Simulation summary

formula; case; functional; remark; result
bilayer of GaSe-type Ga2SSe (S-Ga-Ga-Se from the bottom) on GaSe in AbbA AccA stacking; stacking notation starts at the bottom, capitals mark anions, common in-plane lattice imposed on the layers; optB86b-vdW; not checked against measurements; potential step ΔV (upper minus lower vacuum) 281.5 mV
a parallel bilayer of MgBr2 on GaSe in AbbA AbC stacking; sites lettered from the bottom, anions in capitals, strained to a common lattice; optB86b-vdW; not checked against measurements; potential step ΔV (upper minus lower vacuum) 49.8 mV
a stack of α-In2Se3 (fourfold side up), α-In2Se3 (fourfold side down) and α-In2Se3 (fourfold side down) (bottom to top) in AcBbA CaAbC BcCaB stacking; sites lettered from the bottom, anions in capitals; LDA; "not checked against measurements; rough, as the gap is nearly or fully closed"; "potential step ΔV (upper minus lower vacuum) -672.6 mV; out-of-plane dipole moment per unit area P_2D (positive upward) -5.955 pC/m"
bilayer of H-WSTe (S-W-Te from the bottom) in AbA AcA stacking; bottom-up stacking notation, uppercase anions; HSE06-D3(BJ) on r²SCAN+rVV10 geometries; not checked against measurements; potential step ΔV (upper minus lower vacuum) 2928.1 mV
180°-rotated stack of CdI₂-type monolayer ZnBr₂ on monolayer ZrS₂ with AbC AcB registry; stacking notation starts at the bottom, capitals mark anions, common in-plane lattice imposed on the layers; optB86b-vdW; not checked against measurements; "potential step ΔV (upper minus lower vacuum) 117.7 mV; rigid-layer shear mode frequency 16.6 cm^-1; ω_LBM (rigid layers) 34.5 cm^-1"
bilayer of ZrSSe (S-Zr-Se from the bottom) in AbC AcB stacking; bottom-up stacking notation, uppercase anions; rev-vdW-DF2; not checked against measurements; "potential step ΔV (upper minus lower vacuum) -4.7 mV; rigid-layer shear mode frequency 14.4 cm^-1; ω_LBM (rigid layers) 34.3 cm^-1"
GaSe multilayer (N = 4) with stacking sequence (AbbA)(BccB)(AbbA)(BaaB); bottom-up stacking notation, uppercase anions; HSE06-D3(BJ) on r²SCAN+rVV10 geometries; not checked against measurements; "potential step ΔV (upper minus lower vacuum) -0.7 mV; out-of-plane dipole moment per unit area P_2D (positive upward) -0.006 pC/m"